Computed values

When an Ru atom inserted into amorphous GeO$_2$ (mean of per-cell minimum-energy sites) is calculated with DFT (r2SCAN) (remark: not checked against measurements; a learned potential made the glass), the (3+/2+) defect level above the top of the valence band is 0.72 eV, the (2+/+) defect level above the top of the valence band is 1.57 eV, the (+/0) defect level above the top of the valence band is 2.46 eV and the (0/-) defect level above the top of the valence band is 3.20 eV.

We ran hybrid DFT (HSE06) on a zirconium atom occupying a cadmium lattice site in zincblende CdTe in F$\bar{4}$3m (total magnetic moment 0 μB for q = +2 and 1 μB for q = +1) and found that its (2+/+) defect level above the top of the valence band is 0.85 eV and its (2+/+) defect level below the bottom of the conduction band is 0.66 eV.

We ran DD-r2SCAN on a rhodium atom occupying a tin lattice site in rutile O$_2$Sn (ground-state structure at each charge state q) (remark: not checked against measurements) and found that its (0/-) defect level above the top of the valence band is 2.75 eV, its pressure coefficient of ε(0/-1) − E$_V$ is 19 meV/GPa and its pressure coefficient of the depth of the (0/-1) charge transition level below the conduction band edge is 35 meV/GPa.

When an oxygen vacancy in alpha-quartz GeO$_2$ (spin-polarized, total moment 1 μB at charge state +1 and 0 μB at charge state 0, not the lowest-energy structure but a metastable one at charge state 0) is calculated with DD-r2SCAN (remark: one charge is never the lowest (negative U)), the (+/0) defect level above the top of the valence band is 5.05 eV and the (+/0) defect level below the bottom of the conduction band is 2.78 eV.

We ran hybrid DFT (HSE06) on N on C's site next to Sn on C's site in C in Fd-3m (in its lowest form at each charge) and found that its (+/0) defect level above the top of the valence band is 3.56 eV, its pressure coefficient of ε(+1/0) − E$_V$ is 11 meV/GPa and its pressure coefficient of the depth of the (+1/0) charge transition level below the conduction band edge is -5 meV/GPa.

When rhenium on a lattice site in diamond-cubic Ge (ground-state structure at each charge state q) is calculated with DFT (r2SCAN) (remark: one charge would lose its carrier to a band), the (0/-) defect level above the top of the valence band is -0.05 eV, the pressure coefficient of ε(0/-1) − E$_V$ is -5 meV/GPa and the pressure coefficient of the depth of the (0/-1) charge transition level below the conduction band edge is 51 meV/GPa.

We ran hybrid DFT (HSE06) on Cu on Si's site in Si2CN4 in Aea2 (remark: less sure for a partly filled d or f shell; the carriers may be the host's own; a charge may not be stable; the host's gap may be too narrow; this method missed its lab check) and found that its (2-/3-) defect level above the top of the valence band is 4.74 eV and its (2-/3-) defect level below the bottom of the conduction band is 1.04 eV.

We ran dielectric-dependent range-separated hybrid r2SCAN on P on N's site beside a vacancy of N in free-standing monolayer h-BN (remark: such values missed their lab check) and found that its (+/0) defect level above the top of the valence band is 2.89 eV, its defect level ε(+1/0) with respect to the vacuum level is -4.95 eV, its (0/-) defect level above the top of the valence band is 5.31 eV and its defect level ε(0/-1) with respect to the vacuum level is -2.54 eV.

When an extra Ti atom in amorphous SiOₓ with x = 1.5 (mean over cells' lowest sites) is calculated with r2SCAN+rVV10 on r2SCAN geometries (remark: not checked against measurements; the glass is a bond-switching model; charge or spin leaves the guest in some cells), the (2+/+) defect level above the top of the valence band is 0.69 eV and the (+/0) defect level above the top of the valence band is 1.61 eV.

When a bromine atom occupying a nitrogen lattice site in monoclinic ordered Ga$_{0.125}$Al$_{0.875}$N in Cm (ordered alloy, Wyckoff position 4b coordinated by 3 Al and 1 Ga atoms at 1.90 Å on average) is calculated with DD-RSH-CAM (remark: a charge may not be stable), the (0/-) defect level above the top of the valence band is 5.90 eV and the (0/-) defect level below the bottom of the conduction band is 0.08 eV.

When Ge on Si's site next to O on C's site in 4H-SiC in P63mc (in its lowest form at each charge) is calculated with DFT (r2SCAN) (remark: its two charges lie on unlike sites or axes; not checked against measurements), the (+/0) defect level above the top of the valence band is 1.78 eV, the pressure coefficient of ε(+1/0) − E$_V$ is 9 meV/GPa and the pressure coefficient of the depth of the (+1/0) charge transition level below the conduction band edge is -7 meV/GPa.

We ran DD-RSH-CAM on interstitial Al in MgZnSe2 in P-4m2 (an ordered alloy) (remark: a lower state may be missing; this method missed its lab check) and found that its (3+/+) defect level above the top of the valence band is 2.27 eV and its (3+/+) defect level below the bottom of the conduction band is 1.48 eV.

We ran r2SCAN+rVV10+SOC on OH2 on Se's site in free-standing monolayer 2H-WSe2 (remark: depends on the cell's size; the same atoms are lower as another defect; such values missed their lab check) and found that its (0/-) defect level above the top of the valence band is 1.63 eV, its (0/-) defect level below the bottom of the conduction band is -0.21 eV and its defect level ε(0/-1) with respect to the vacuum level is -3.46 eV.

We ran G0W0@r2SCAN + r2SCAN relaxation energies on the carbon interstitial in zircon-type O$_4$SiZr (remark: a lower state may be missing; the host's gap may be too narrow; not converged with the cell's size; not checked against measurements) and found that its (2+/0) defect level above the top of the valence band is 3.42 eV, its (0/-) defect level above the top of the valence band is 4.38 eV and its (-/2-) defect level above the top of the valence band is 4.81 eV.

When a tin–hydrogen defect pair ($\mathrm{Sn_{Hf}}$–$\mathrm{H_{i}}$) in monoclinic HfO$_2$ (spin-polarized, total moment 0 μB at charge state -1 and 1 μB at charge state -2, not the lowest-energy structure but a metastable one at charge state -2) is calculated with DFT (r2SCAN) (remark: one charge is never the lowest (negative U); the pair isn't bound at some charges; this method missed its lab check), the (-/2-) defect level above the top of the valence band is 4.41 eV and the (-/2-) defect level below the bottom of the conduction band is 0.17 eV.

We ran DFT (r2SCAN) on Au on In's site in bixbyite In2O3 in Ia-3 (on the In site with 6 O neighbours at a mean 2.18 Å, net spin 0 μB at charge +2 and 1 μB at charge +1) (remark: one charge is never the lowest (negative U); this method missed its lab check) and found that its (2+/+) defect level above the top of the valence band is 0.83 eV and its (2+/+) defect level below the bottom of the conduction band is 0.84 eV.

We ran DD-RSH-CAM on the oxygen interstitial in cubic ordered Mg$_{0.125}$Zn$_{0.875}$Se in F$\bar{4}$3m (ordered phase of the alloy) (remark: a lower state may be missing; this method missed its lab check) and found that its (0/2-) defect level above the top of the valence band is 2.04 eV and its (0/2-) defect level below the bottom of the conduction band is 1.16 eV.

When the tungsten interstitial in monoclinic ordered Sc$_{0.125}$Al$_{0.875}$N in Cm (ordered phase of the alloy) is calculated with DD-RSH-CAM (remark: a lower state may be missing; spin-orbit coupling matters here, and is left out; less sure for a partly filled d or f shell; a charge may not be stable; this method missed its lab check), the (2-/3-) defect level above the top of the valence band is 6.00 eV and the (2-/3-) defect level below the bottom of the conduction band is 0.01 eV.

When interstitial Ag in orthorhombic Sb2Se3 in Pnma is calculated with hybrid DFT (HSE06) (remark: a lower state may be missing; less sure for a partly filled d or f shell; this method missed its lab check), the (+/-) defect level above the top of the valence band is 1.20 eV and the (+/-) defect level below the bottom of the conduction band is 0.24 eV.

When a magnesium–hydrogen defect pair ($\mathrm{Mg_{Si}}$–$\mathrm{H_{i}}$) in beta-N$_4$Si$_3$ (spin-polarized, total moment 1 μB at charge state 0 and 0 μB at charge state -1, not the lowest-energy structure but a metastable one at charge state 0) is calculated with DFT (r2SCAN) (remark: depends on the cell's size; this method missed its lab check), the (0/-) defect level above the top of the valence band is 0.23 eV and the (0/-) defect level below the bottom of the conduction band is 4.76 eV.

When an iron atom occupying a gallium lattice site in cubic ordered Ga$_{0.75}$Al$_{0.25}$P in P$\bar{4}$3m (ordered phase of the alloy) is calculated with DD-RSH-CAM (remark: less sure for a partly filled d or f shell; this method missed its lab check), the (0/-) defect level above the top of the valence band is 0.94 eV and the (0/-) defect level below the bottom of the conduction band is 1.43 eV.

When the ruthenium interstitial in galena (PbS) in Fm$\bar{3}$m is calculated with hybrid DFT (HSE06) (remark: a lower state may be missing; spin-orbit coupling matters here, and is left out; less sure for a partly filled d or f shell; this method missed its lab check), the (2+/0) defect level above the top of the valence band is 0.46 eV and the (2+/0) defect level below the bottom of the conduction band is 0.34 eV.

We ran HISS on a selenium atom occupying an oxygen lattice site in monoclinic O$_2$Zr in P2$_1$/c (O sublattice position coordinated by 4 Zr atoms, mean separation 2.21 Å, total spin magnetization 0 μB (charge state +6), 1 μB (charge state +5), metastable state of the +6 defect) (remark: it has rearranged away from the named sites; one charge is never the lowest (negative U); an unsure charge correction; this method missed its lab check) and found that its (6+/5+) defect level above the top of the valence band is 1.42 eV and its (6+/5+) defect level below the bottom of the conduction band is 4.71 eV.

When a nitrogen atom occupying an oxygen lattice site in anatase O$_2$Ti (spin-polarized, total moment 1 μB at charge state +2 and 0 μB at charge state +1, not the lowest-energy structure but a metastable one at charge state +1) is calculated with hybrid DFT (HSE06) (remark: one charge is never the lowest (negative U); it has rearranged away from the named sites), the (2+/+) defect level above the top of the valence band is 2.86 eV and the (2+/+) defect level below the bottom of the conduction band is 0.81 eV.

When a calcium atom occupying an indium lattice site in cubic ordered In$_{0.25}$Al$_{0.75}$P in P$\bar{4}$3m (ordered phase of the alloy) is calculated with hybrid DFT (HSE06) (remark: not converged with the cell's size; a lower state may be missing; the host's gap may be too narrow; not checked against measurements), the (0/-) defect level above the top of the valence band is 0.39 eV and the (0/-) defect level below the bottom of the conduction band is 2.01 eV.

When an antimony atom occupying a hafnium lattice site in ordered Hf$_{0.5}$Zr$_{0.5}$O$_2$ in Pc (total magnetic moment 1 μB for q = 0 and 0 μB for q = -1) is calculated with DFT (r2SCAN) (remark: one charge is never the lowest (negative U); this method missed its lab check), the (0/-) defect level above the top of the valence band is 2.23 eV and the (0/-) defect level below the bottom of the conduction band is 2.24 eV.

We ran DD-RSH-CAM on a tin atom occupying a sulfur lattice site in cubic ordered ZnSe$_{0.25}$S$_{0.75}$ in P$\bar{4}$3m (ordered phase of the alloy) and found that its (4+/2+) defect level above the top of the valence band is 1.04 eV, its (4+/2+) defect level below the bottom of the conduction band is 2.67 eV, its (2+/+) defect level above the top of the valence band is 1.29 eV, its (2+/+) defect level below the bottom of the conduction band is 2.42 eV, its (+/0) defect level above the top of the valence band is 1.77 eV and its (+/0) defect level below the bottom of the conduction band is 1.94 eV.

When a bismuth atom occupying a boron lattice site in zincblende BP in F$\bar{4}$3m is calculated with r2SCAN with HSE06 band edges (remark: spin-orbit coupling matters here, and is left out), the (+/0) defect level above the top of the valence band is 1.33 eV and the (+/0) defect level below the bottom of the conduction band is 0.63 eV.

We ran hybrid DFT (HSE06) on the cobalt interstitial in monoclinic As$_2$Se$_3$ in C2/m (remark: a lower state may be missing; less sure for a partly filled d or f shell; this method missed its lab check) and found that its (2+/+) defect level above the top of the valence band is 0.43 eV and its (2+/+) defect level below the bottom of the conduction band is 0.59 eV.

We ran r2SCAN with HSE06 band edges on the nitrogen interstitial in cubic ordered AlSb$_{0.125}$As$_{0.875}$ in F$\bar{4}$3m (ordered phase of the alloy) (remark: a lower state may be missing) and found that its (+/0) defect level above the top of the valence band is 0.27 eV, its (+/0) defect level below the bottom of the conduction band is 1.38 eV, its (0/3-) defect level above the top of the valence band is 1.18 eV and its (0/3-) defect level below the bottom of the conduction band is 0.48 eV.

When As on Si's site next to Pt on Si's site in diamond cubic Si in Fd-3m (in its lowest form at each charge) is calculated with DFT (r2SCAN) (remark: the spin is unsure; one charge would lose its carrier to a band), the (0/-) defect level above the top of the valence band is 0.82 eV, the pressure coefficient of ε(0/-1) − E$_V$ is 0 meV/GPa and the pressure coefficient of the depth of the (0/-1) charge transition level below the conduction band edge is -17 meV/GPa.

We ran DD-RSH-CAM on a palladium atom occupying a lanthanum lattice site in cubic La$_2$O$_3$ (at the 8a Wyckoff position with 6 O nearest neighbours, average distance 2.45 Å) (remark: less sure for a partly filled d or f shell; r2SCAN misplaces the host's 4f levels; the host's gap may be too wide) and found that its (+/-) defect level above the top of the valence band is 2.41 eV, its (+/-) defect level below the bottom of the conduction band is 3.81 eV, its (-/2-) defect level above the top of the valence band is 3.55 eV, its (-/2-) defect level below the bottom of the conduction band is 2.66 eV, its (2-/3-) defect level above the top of the valence band is 4.31 eV and its (2-/3-) defect level below the bottom of the conduction band is 1.91 eV.